r²SCAN predicts that MgPt15Zn4 (P4/mmm) has a wavelength at the reflectance minimum of 630 nm and a reflectance at the dip minimum of 62 %. r²SCAN predicts that rhombohedral Mg$_2$Cu$_3$Zn (R$\bar{3}$m) has a wavelength at the reflectance minimum of 410 nm and a reflectance at the dip minimum of 51 %. r2SCAN+rVV10 gives rhombohedral BaLaRh (R$\bar{3}$m) a wavelength at the reflectance minimum of 600 nm and a reflectance at the dip minimum of 43 %. r²SCAN gives tetragonal SrNbO$_3$ (P4/mbm) a wavelength at the reflectance minimum of 500 nm and a reflectance at the dip minimum of 0.0 %. r²SCAN gives HfNbSi2P2 (P4mm) a wavelength at the reflectance minimum of 720 nm and a reflectance at the dip minimum of 42 %. r²SCAN predicts that tetragonal V$_2$WSi$_2$ (P4/mbm) has a wavelength at the reflectance minimum of 480 nm and a reflectance at the dip minimum of 44 %. r²SCAN predicts that tetragonal Ba$_3$Rh$_4$Si$_{16}$ (I4/mmm) has a wavelength at the reflectance minimum of 410 nm and a reflectance at the dip minimum of 46 %. r²SCAN predicts that MnFe2NiN (P4/mmm) has a wavelength at the reflectance minimum of 660 nm and a reflectance at the dip minimum of 45 %. r²SCAN predicts that monoclinic Ta$_5$Ru$_6$In (P2/m) has a wavelength at the reflectance minimum of 690 nm and a reflectance at the dip minimum of 51 %. r²SCAN predicts that WAlGe (I4mm) has a wavelength at the reflectance minimum of 590 nm and a reflectance at the dip minimum of 37 %. r²SCAN gives hexagonal YCu$_2$Ga (P6$_3$/mmc) a wavelength at the reflectance minimum of 680 nm and a reflectance at the dip minimum of 33 %. r²SCAN gives LaRhTl (P-62m) a wavelength at the reflectance minimum of 400 nm and a reflectance at the dip minimum of 44 %.